DFT results

gaseous Ta(NEt)(NEt2)3 by PBE0-D3(BJ) -> shortest Ta–N bond distance between the central atom and a ligand 1.769 angstrom, maximum Ta-N distance between the central atom and its ligands 2.002 angstrom, intrinsic atomic orbital charge on the central Ta 1.37 e, q_Bader(Ta), central atom 2.55 e
a-InGaZnO4 model prepared by cooling at 270 K/ps, Ga atom (neighbours O at 1.82, 1.86, 1.89 and 1.93 Å; nearest metal Zn at 3.27 Å; 2.43 Å from the defect) at interstitial H (charge +1; as a hydroxyl; nearest metals Ga at 2.4 Å, In at 2.6 Å, In at 2.8 Å, Zn at 2.9 Å and Ga at 3.1 Å) by DFT-r2SCAN (remark: not checked against measurements; a learned potential made the glass; without the cell's charged background, about 0.2 eV higher per unit of positive charge; with the core hole its sign may differ) -> initial-state Ga 1s binding energy relative to the average for gallium in the defect-free film 0.22 eV, initial-state Ga 1s core-level shift (CLS) from the same atom's binding energy in the pristine structure 0.40 eV